| compound | space group | system | method | result |
|---|---|---|---|---|
| Cl2KRb(110) slab | P4/mmm | film thickness 9.4 Å | LDA | ionization potential 6.28 eV |
| AgAl4Co2Ru | R-3m | - | PBEsol | density of states within about 0.4 eV of the Fermi level 0.506 states/eV per atom; spin polarisation near the Fermi level -7.99 %; largest spin moment on one atom 0.472 μB |